Computed values

r2SCAN predicts that MoFe₆Sb₄ in I4/mmm, no. 139 has a cell volume per atom of 18.3 Å^3/atom.